First-principles data

Q: What does HSE06-D3(BJ)//r²SCAN+rVV10 give for the reaction O-H* + Si(OMe)4 + H2O → O-Si(OMe)3* + MeOH + H2O (first ligand exchange) on α-cristobalite SiO2(101) with 4.9 single silanols per nm² (1.63 nm² cell) (remark: not checked against measurements)?
A: The E_coads of both molecules prior to reaction, negative for binding is -1.89 eV, the E(separated products) − E(separated reactants) is -0.81 eV, the final-state energy with the by-product desorbed, referenced to the isolated reactants (best site found) is -0.98 eV, the net energy change for adsorption plus surface reaction, starting from separated reactants and excluding product desorption is -1.84 eV and the desorption energy for both volatile products is 1.03 eV.